DFT results

Formula  Case  Functional  Remark  ¹¹⁵In quadrupolar coupling constant C_Q [MHz]
amorphous In-Ga-Zn-O (In:Ga:Zn = 2:3:1)  In atom (bonded to 6 O; 3.66 Å from the defect) at interstitial H (charge -1; as a hydroxyl; nearest metals Ga at 2.5 Å, In at 2.7 Å, In at 2.8 Å, In at 3.0 Å and Ga at 3.0 Å)  LAK on r2SCAN geometries  such values missed their lab check, which had only other elements; a learned potential made the glass; it may ionize in a larger cell; metals trap two of the electrons, and in HSE06 such forms are almost never as stable as charge +1  -156